DFT results

Mo(321) bearing an acac adlayer, 1.11 nm² cell, acac: acetylacetonate / optB88-vdW//rev-vdW-DF2 (remark: not checked against measurements; a forced packing, past saturation) / mean formation energy per adsorbate (4.5 per nm², against CH4(g), H2O(g) and H2(g)): 3.15 eV